First-principles data

formula & symmetry & functional & volume per atom [Å^3/atom] \\
\hline
Lu4N2O3 & C2/m, monoclinic & DFT-PBEsol & 14.3 \\